| Formula | Symmetry | Case | Method | γ_surf [J/m^2] |
|---|---|---|---|---|
| YAG (Y3Al5O12) | - | (100) facet | r2SCAN meta-GGA | 1.78 |
| LaGdAl4(211) surface | No. 216 | - | r2SCAN meta-GGA | 1.27 |
| HgAlI4(11-1) surface | No. 2 | - | r²SCAN+rVV10 | 0.13 |
| Ta2NbTe6(20-1) surface | No. 12 | - | r²SCAN+D4 | 0.18 |
| Ca2Fe2Ni15 | R-3m | (01-12) surface | r2SCAN meta-GGA | 1.95 |
| K2SnTe3(001) surface | No. 64 | - | r2SCAN meta-GGA | 0.19 |
| Cr3Nb5Se20 | Pm | (10-2) surface | r²SCAN+rVV10 | 0.29 |
| PbMg8Cd15S24(-111) surface | No. 1 | - | r2SCAN meta-GGA | 0.45 |